Calculated properties

We ran PBEsol on monoclinic Hf2ZrTiSi4 (space group Pm) (strained +1.5% in shear between [010] and [001]) and found that its density of states within about 0.2 eV of the Fermi level is 0.262 states/eV per atom, its energy relative to the unstrained cell is 1.786 meV/atom and its shear stress is 2.331 GPa. When trigonal Al2Cu (space group P-3m1) is calculated with PBE, the density of states within about 0.2 eV of the Fermi level is 0.271 states/eV per atom, the mean Fermi velocity is 9.434 10⁵ m/s, the Drude plasma energy (mean over directions) is 7.599 eV, the Drude plasma energy (in the basal plane) is 8.398 eV, the Drude plasma energy (along c) is 5.674 eV and the resistivity times mean free path, ρλ (mean over directions) is 10.14 10⁻¹⁶ Ω m². We ran HSE06 on a sheet of VSSe (-1% in-plane biaxial strain) and found that its calculated band gap is 1.14 eV. When orthorhombic In3P2As (space group C222_1) is calculated with PET-OMat-S (machine-learned potential), the shear modulus (Hill average) is 29.76 GPa, the Young's modulus (Hill average) is 75.42 GPa, the highest zone-centre vibration of the computed cell is 306.1 cm⁻¹, the energy relative to the C222 order is -1.064 meV/atom, the Poisson's ratio (Hill average) is 0.267 and the Vickers hardness (empirical estimate) is 4.493 GPa.